Computed values

An O atom (neighbours Ga at 1.85 Å (which has 4 O), Ga at 1.94 Å (5 O), Ga at 2.05 Å (5 O); 2.5 Å from the defect) at an O vacancy (charge +2; the missing O was bonded to 3 Ga; nearest metals Ga at 2.2 Å, Ga at 2.5 Å, Ga at 2.5 Å, Ga at 3.0 Å and Ga at 3.6 Å) in amorphous Ga2O3 (1 eV broadening, energy scale calibrated to ZnO's measured peak) was studied in r2SCAN with a full core hole (remark: such values missed their lab check; a learned potential made the glass), where its O K-edge onset energy (σ = 0.25 Mb) equals 532.02 eV, its spectral centroid Ec of the oxygen K-edge absorption in the range 528 to 548 eV equals 538.55 eV, its location of the 1st of 5 maxima in the O K-edge absorption cross-section equals 534.0 eV, its hν at the 2nd of 5 O K-edge absorption maxima equals 535.3 eV, its O K-edge XAS peak energy E_peak (3rd of 5) equals 538.9 eV and its O K-edge XAS peak position (4th of 5 peaks) equals 541.3 eV.
gaseous Si(OMe)(OEt) (name: ethoxo(methoxo)silicon) was studied in binary-encounter-Bethe (BEB) theory on G0W0 levels//ωB97X-D3(BJ) (remark: this method missed its lab check), where its peak electron-impact total ionization cross section (TICS) equals 15.5 Å².
Interstitial Ru in wurtzite BeO (space group P63mc) (in the lowest form on its migration path) was studied in DFT-r2SCAN (remark: a rival form or path lies close; the supercell may bias an open shell's anisotropy; not checked against measurements), where its P_min (q = +1, EF at VBM), lowest principal value of the elastic dipole tensor Pij (P > 0 for expansion) equals 19.9 eV, its intermediate principal value of the elastic dipole tensor (positive = expansive) for charge state +1, Fermi level at the VBM equals 25.8 eV and its largest principal value of the elastic dipole tensor in charge state +1 with the Fermi level at the VBM (positive for lattice expansion) equals 49.6 eV.
Within harmonic transition-state theory on rev-vdW-DF2, the surface step N2H4* + F* → NH2NH* + HF* on the (111) face of platinum (remark: this method missed its lab check on barriers) is found to have a log10 kb (s⁻¹ per site, unit coverages) at 300 °C of 7.4.